Computed values

Q: What does transition-state theory on optB88-vdW//r²SCAN+rVV10 give for the reaction MoCl5 → MoCl4* + Cl* on bare Co(0001) (0.84 nm² cell, gas at 10 Pa) (remark: r2SCAN+rVV10 missed its lab check on sticking probabilities; an upper limit; no saddle was found)?
A: The log10 of the reactive sticking probability at 250 °C is 0.0.

Task: estimate the DFT-HSE06 result for N on O's site next to a vacancy of Zn in wurtzite ZnO (space group P63mc) (charge -2, spin 1/2, about Cs symmetry, nucleus: O with 4 Zn at 1.95 to 2.03 Å, 3.06 Å from the atom with the most spin, mean of 2 alike).
Answer: ¹⁷O isotropic hyperfine coupling constant -12.4 MHz, ¹⁷O axial hyperfine parameter b with A∥ = a + 2b -3.21 MHz, ¹⁷O quadrupole coupling constant 0.60 MHz, η 0.32, Voronoi atomic spin population ρ 0.018 electrons and net s-electron spin within the atom's projector augmented-wave sphere 0.002 electrons

Task: estimate the transition-state theory on r²SCAN+rVV10 result for a Ni monomer on bare NiAl(110) (remark: this method missed its lab check on barriers).
Answer: k_hop per path along the easiest direction (T = 25 °C) 280000 s⁻¹, k_hop per path along the easiest direction (T = 100 °C) 7.6e+06 s⁻¹, k_hop per path along the easiest direction (T = 250 °C) 3.3e+08 s⁻¹ and k_hop per path along the easiest direction (T = 400 °C) 2.6e+09 s⁻¹

Q: What does rev-vdW-DF2 give for CH4 adsorbed on the Ni/Si termination of NiSi(111)?
A: The ZPE change on adsorption is 0.02 eV, the adsorbate net charge from Bader charge analysis is -0.02 e, the ΔWF on adsorption, 1.16 nm² per adsorbate is -0.04 eV and the highest harmonic vibrational frequency of the adsorbate is 3056 1/cm.